DFT results

r2SCAN+rVV10 gives the reaction Si-O + HBr → Si-Br + H-O of one molecule with one Si-O bond in methylated silica glass (SiCOH) with three Si atoms for every two methyl groups (simulation cell Si₂₇C₁₈O₄₅H₅₄) (at one 1.64 Å bond picked for a low product, with the attacked Si bonded to 3 O and 1 C, and the leaving O to 2 Si at an angle of 134° to the bond) (remark: not checked against measurements; the glass is a bond-switching model) a reactant complex energy with respect to the isolated molecule and the empty glass of -0.17 eV.
r2SCAN+rVV10 gives the reaction Si-N + NH3 → Si-NH2 + H-N of one molecule with one Si-N bond in hydrogenated amorphous silicon carbon nitride (SiCN:H) with 21 at.% H (model composition Si₄₆N₃₂C₂₆H₂₈) (at one 1.79 Å bond picked for a low transition state and for a low product, with the attacked Si bonded to 1 H and 3 N, and the leaving N to 3 Si at angles of 89° and 120° to the bond) (remark: not checked against measurements; the glass is a bond-switching model; this glass's gap and easiest reactions may be those of defects) a reactant complex energy with respect to the isolated molecule and the empty glass of 0.18 eV.
r2SCAN on r2SCAN+rVV10 geometries gives the reaction La-O + H2O → La-OH + H-O of one molecule with one La-O bond in non-crystalline La₂Si₂O₇ (at one 2.64 Å bond picked as typical, with the attacked La bonded to 8 O, and the leaving O to 1 Si and 3 La at angles of 94°, 98° and 113° to the bond) (remark: not checked against measurements; a learned potential made the glass; other bonds change too; the search is unsure in glasses with a metal) a reactant complex energy with respect to the isolated molecule and the empty glass of -0.69 eV.
rev-vdW-DF2 on r2SCAN+rVV10 geometries gives the reaction Si-O + HF → Si-F + H-O of one molecule with one Si-O bond in amorphous silicon oxycarbide with 9% C and no H (modelled as Si42C10O64) (at one 1.61 Å bond picked as typical, with the attacked Si bonded to 4 O, and the leaving O to 2 Si at an angle of 122° to the bond) (remark: not checked against measurements; the glass is a bond-switching model) a reactant complex energy with respect to the isolated molecule and the empty glass of -0.38 eV.
rev-vdW-DF2 on r2SCAN+rVV10 geometries predicts that the reaction Si-OH + H2O → Si-OH + H2O of one molecule with one Si-OH bond in amorphous SiO2 with one OH group to six Si (modelled as Si36O75H6) (at one 1.62 Å bond picked for a low transition state, with the attacked Si bonded to 4 O, and the leaving O to 1 H and 1 Si at an angle of 114° to the bond) (remark: not checked against measurements; the glass is a bond-switching model) has a reactant complex energy with respect to the isolated molecule and the empty glass of -0.81 eV.
r2SCAN on r2SCAN+rVV10 geometries gives the reaction B-C + HF → B-F + H-C of one molecule with one B-C bond in amorphous SiBCN with 8 at.% H (Si₂₈B₂₄N₅₄C₈H₁₀ model) (at one 1.61 Å bond picked as typical, with the attacked B bonded to 2 N and 1 C, and the leaving C to 1 B and 3 Si at angles of 102°, 110° and 132° to the bond) (remark: not checked against measurements; the glass is a bond-switching model; this glass's gap and easiest reactions may be those of defects) a reactant complex energy with respect to the isolated molecule and the empty glass of -0.58 eV.
r2SCAN on r2SCAN+rVV10 geometries gives the reaction Si-C + H2 → Si-H + H-C of one molecule with one Si-C bond in amorphous SiOCN with 11 at.% H (Si₄₀O₄₀N₁₈C₁₀H₁₄ model) (at one 1.99 Å bond picked for a low transition state, with the attacked Si bonded to 2 O, 1 N and 1 C, and the leaving C to 4 Si at angles of 101°, 109° and 119° to the bond) (remark: not checked against measurements; the glass is a bond-switching model) a reactant complex energy with respect to the isolated molecule and the empty glass of -0.05 eV.
rev-vdW-DF2 on r2SCAN+rVV10 geometries predicts that the reaction Al-O + H2O → Al-OH + H-O of one molecule with one Al-O bond in non-crystalline Zr₂Al₂O₇ (at one 1.81 Å bond picked as typical, with the attacked Al bonded to 5 O, and the leaving O to 1 Al and 2 Zr at angles of 112° and 133° to the bond) (remark: not checked against measurements; a learned potential made the glass; other bonds change too; the search is unsure in glasses with a metal) has a reactant complex energy with respect to the isolated molecule and the empty glass of 0.85 eV.